Computed values

formula & system & functional & remark & ΔH(298 K) relative to separated reactants [kJ mol⁻¹] \\
\hline
an intermediate of the gas-phase ligand exchange MoO2F2 + Al(CH3)2Cl → MoO2ClF + Al(CH3)2F & singlet, with both the old and the new bonds & PBE0-D3(BJ)//ωB97X-D3(BJ) & not checked against measurements & -94.8 \\
the reactant complex of the gas-phase abstraction Pt(MeCp)(CH3)3 + H → Pt(cyclo[C(CH2)CHCHCHCH])(CH3)3 + H2 & doublet & r2SCAN-D4//ωB97X-D3(BJ) & not checked against measurements & 0.6 \\
the product complex of the gas-phase ligand exchange HfF4 + AlH3 → HfHF3 + AlH2F & singlet & PW6B95-D3(BJ)//ωB97X-D3(BJ) & not checked against measurements & -117.5 \\
ligand-transfer intermediate in the gas-phase reaction InF3 + AlCl3 → InClF2 + AlCl2F & singlet, with both the old and the new bonds & PBE0-D3(BJ)//ωB97X-D3(BJ) & not checked against measurements & -205.9 \\
product complex of the gas-phase abstraction Ni(tmeda)Cl2 + H → Ni(tmeda)Cl + HCl & doublet; tmeda: tetramethylethylenediamine & PW6B95-D3(BJ)//ωB97X-D3(BJ) & not checked against measurements & -127.4 \\
encounter complex in the gas-phase addition reaction of MoO$_{2}$I$_{2}$ with NH$_{3}$ yielding Mo(NH$_{2}$O)(OH)I$_{2}$ & singlet & r2SCAN-D4//ωB97X-D3(BJ) & not checked against measurements & -56.7 \\
reactant complex of the gas-phase ligand exchange ZnCl2 + SiH3N(CH3)2 → Zn(N(CH3)2)Cl + SiH3Cl & singlet & r2SCAN-D4//ωB97X-D3(BJ) & not checked against measurements & -92.0 \\
reactant complex of the gas-phase ligand exchange Ru(EtCp)2 + AlCl3 → Ru(EtCp)Cl + Al(EtCp)Cl2 & singlet & ωB97M-V//ωB97X-D3(BJ) & not checked against measurements & -73.9 \\